When a substitutional Mn impurity at the Fe site (site 4 of 5) in Fe<sub>5</sub>Co<sub>3</sub>B<sub>4</sub> (space group #8) (1 out of 15) is calculated with GGA-PBEsol, the density of states within about 0.4 eV of the Fermi level is 0.850 states/eV per atom, the spin polarisation near the Fermi level is -20.09 %, the net spin moment of the cell is 32.98 μB and the largest spin moment on one atom is 2.037 μB.
When a substitutional Ga impurity at the Ge site (next to 6 Ni and 3 Pd) in PdNiGe (space group #157) (1 out of 9) is calculated with HISS, the density of states within about 0.4 eV of the Fermi level is 0.221 states/eV per atom.
We ran MS0 on a Zr substitutional in 2H-silver (1 out of 36) and found that its density of states within about 0.4 eV of the Fermi level is 0.338 states/eV per atom.
When a substitutional Bi impurity at the Sn site (site 2 of 3) in La<sub>2</sub>PdCu<sub>3</sub>Sn<sub>4</sub> (space group #21) (1 out of 12) is calculated with GGA-PBEsol, the density of states within about 0.4 eV of the Fermi level is 0.433 states/eV per atom.
When Ti5CuSb2 (space group C2/c) is calculated with GGA-PBEsol, the density of states within about 0.4 eV of the Fermi level is 1.171 states/eV per atom.
We ran r2SCAN+SOC on Al substituting for B (site 1 of 3) in NbVMo2B4 (space group Amm2) (1 in 12) and found that its density of states within about 0.4 eV of the Fermi level is 0.415 states/eV per atom.
When Sr substituting for Ba in BaLaSi2 (space group P21/m) (1 in 8) is calculated with HSE06, the density of states within about 0.4 eV of the Fermi level is 0.545 states/eV per atom.
We ran r²SCAN on a neutral Ti-on-Ta antisite in Ti6TaAlC4 (space group P-6m2) (48-atom cell) and found that its density of states within about 0.4 eV of the Fermi level is 0.447 states/eV per atom.
We ran OFR2 on neutral H at an interstitial site in Ir<sub>4</sub>Ga<sub>3</sub>Al (space group #123) (32-atom supercell) and found that its density of states within about 0.4 eV of the Fermi level is 0.299 states/eV per atom.
When Ta2Nb3Ru5 (space group P2/m) is calculated with optB88-vdW, the density of states within about 0.4 eV of the Fermi level is 0.619 states/eV per atom.
We ran SCAN+rVV10 on Zr<sub>2</sub>V<sub>3</sub>Al (space group #166) and found that its density of states within about 0.4 eV of the Fermi level is 1.466 states/eV per atom.
When a substitutional La impurity at the Y site in Y<sub>2</sub>MnIr<sub>4</sub>Si<sub>3</sub> (space group #115) (1 out of 8) is calculated with GGA-PBEsol (remark: not the ground state), the density of states within about 0.4 eV of the Fermi level is 0.603 states/eV per atom, the spin polarisation near the Fermi level is -9.88 %, the net spin moment of the cell is 6.249 μB and the largest spin moment on one atom is 1.739 μB.
When a substitutional Sc impurity at the Pt site (next to 12 Pt) in Pt<sub>7</sub>Cu (space group #225) (1 out of 28) is calculated with r2SCAN+rVV10, the density of states within about 0.4 eV of the Fermi level is 1.001 states/eV per atom.
We ran HSE06 on a neutral vacancy on the Ta sublattice in TaRuCo<sub>2</sub> (space group #139) (32-atom supercell) and found that its density of states within about 0.4 eV of the Fermi level is 0.646 states/eV per atom.
When HfZrTaNbSn<sub>2</sub> (space group #5) is calculated with optB86b-vdW, the density of states within about 0.4 eV of the Fermi level is 0.590 states/eV per atom.
We ran HSE06 on a substitutional N impurity at the C site (site 2 of 3) in NbSi<sub>4</sub>C<sub>5</sub> (space group #119) (1 out of 25) and found that its density of states within about 0.4 eV of the Fermi level is 0.257 states/eV per atom.
When Mn<sub>6</sub>Cu<sub>5</sub>AuGa<sub>6</sub> (space group #12) (two dopants in close proximity) is calculated with r²SCAN, the density of states within about 0.4 eV of the Fermi level is 0.425 states/eV per atom, the spin polarisation near the Fermi level is -51.39 %, the net spin moment of the cell is 44.69 μB and the largest spin moment on one atom is 4.009 μB.
When a substitutional Zr impurity at the Y site (site 1 of 2) in Y<sub>3</sub>C (space group #71) (1 out of 27) is calculated with GGA-PBEsol, the density of states within about 0.4 eV of the Fermi level is 1.133 states/eV per atom.
When TiZnGa (space group P63/mmc) is calculated with GGA-PBEsol, the density of states within about 0.4 eV of the Fermi level is 0.472 states/eV per atom.
We ran LDA on Mg<sub>5</sub>InY<sub>8</sub>Ga<sub>2</sub> (space group #107) (dopants on mutually distant sites) and found that its density of states within about 0.4 eV of the Fermi level is 0.833 states/eV per atom.
When W<sub>4</sub>Te<sub>3</sub>Se<sub>9</sub> (space group #1) is calculated with r2SCAN+rVV10, the density of states within about 0.4 eV of the Fermi level is 0.387 states/eV per atom and the energy of mixing from WTe3 and WSe3 in the Cmcm structure is 5.448 meV/atom.
When a substitutional Au impurity at the Ti site in corundum-type titanium(III) oxide (space group #167) (25% Au-doped) is calculated with LDA, the density of states within about 0.4 eV of the Fermi level is 0.676 states/eV per atom.
When Ti<sub>2</sub>VC<sub>3</sub> (space group #139) is calculated with r²SCAN, the density of states within about 0.4 eV of the Fermi level is 0.347 states/eV per atom.
We ran r²SCAN on a substitutional P impurity at the C site in TaNbCN (space group #156) (1 out of 9) and found that its density of states within about 0.4 eV of the Fermi level is 0.493 states/eV per atom.
We ran GGA-PBEsol on a neutral vacancy on the Ba sublattice in Ba<sub>2</sub>Ga<sub>7</sub>Sn (space group #115) (30-atom supercell) (remark: doubtful) and found that its density of states within about 0.4 eV of the Fermi level is 0.330 states/eV per atom.
When a substitutional N impurity at the C site (next to 6 Ta) in Zr<sub>2</sub>Ta<sub>2</sub>MoC<sub>5</sub> (space group #12) (1 out of 15) is calculated with GGA-PBEsol, the density of states within about 0.4 eV of the Fermi level is 0.270 states/eV per atom.
When Mo3VS3Te5 (space group P1) is calculated with optB88-vdW, the density of states within about 0.4 eV of the Fermi level is 0.334 states/eV per atom.
When RuPtAl<sub>2</sub> (space group #123) is calculated with r2SCAN+SOC, the density of states within about 0.4 eV of the Fermi level is 0.167 states/eV per atom.
We ran GGA-PBEsol on neutral O at an interstitial site in Pt<sub>5</sub>Cu<sub>7</sub> (space group #12) (36-atom supercell) and found that its density of states within about 0.4 eV of the Fermi level is 0.694 states/eV per atom.
We ran HSE06 on a substitutional Ta impurity at the Ti site in Ti<sub>3</sub>Ni<sub>4</sub> (space group #148) (1 out of 12) and found that its density of states within about 0.4 eV of the Fermi level is 0.479 states/eV per atom.
We ran PBEsol+SOC on a substitutional vanadium impurity at the Pd site in PdAl (space group #198) (12.5% V-doped) and found that its density of states within about 0.4 eV of the Fermi level is 0.378 states/eV per atom, its net spin moment of the cell is 3.074 μB, its largest spin moment on one atom is 2.189 μB and its largest orbital moment on one atom, in size is 0.014 μB.
When a substitutional As impurity at the Sn site (10-fold site) in In<sub>3</sub>Au<sub>3</sub>PdSn<sub>2</sub> (space group #156) (1 out of 8) is calculated with HSE06, the density of states within about 0.4 eV of the Fermi level is 0.315 states/eV per atom.